Calculated properties

According to PET-OMat-S (machine-learned potential), Hf2 S10 Sn1 V2 (P-3m1) (remark: doubtful: it includes the strain energy of another functional's geometry) has an E<sub>form</sub> of -0.97 eV/atom.
According to PBEsol, Mg5Cd (Amm2) (on the lattice of Mg5In) has a calculated energy band gap of 0.00 eV.
According to r2SCAN, Ag1 Cu2 (I4/mmm) has an average volume per atom of 13.5 Å³ per atom.
At the r2SCAN level, Cu1 Sb3 Ta2 (P-4m2) shows a bulk modulus B<sub>0</sub> of 136 GPa.
According to LDA, Hf3 Se4 Te2 (C2/m) (remark: doubtful: it includes the strain energy of another functional's geometry) has an E<sub>form</sub> of -1.16 eV/atom.
At the HSE06 level, Au1 Eu1 Ge1 Zn2 (I4mm) shows an E<sub>form</sub> of -0.51 eV/atom.
According to r²SCAN+SOC, Fe2 Nb3 W1 (P4/mmm) (AFM, alternating (100) planes) has a magnetization M of 0.00 μB/atom.
According to vdW-DF2, WTi3Se8 (P-6m2) has an E<sub>form</sub> of -0.84 eV/atom.